Calculated properties

* D022 Al3Ti, (100) facet, thickness t = 7.6 Å: PBEsol D(E) averaged from about 0.2 eV below to about 0.2 eV above EF 0.744 states/eV per atom
* arsenopyrite AsFeS: r2SCAN+rVV10 (remark: doubtful: it includes the strain energy of another functional's geometry) formation energy -0.44 eV per atom
* ScTlS2 (scandium thallium sulfide) [P6_3/mmc, hexagonal], (11-20) facet, thickness t = 5.6 Å: LDA electron affinity 3.47 eV
* ordered As2S1.5Se1.5 [Cm, monoclinic], 2D form, 3-layer slab: PBE0@PBE computed Eg^dir 1.821 eV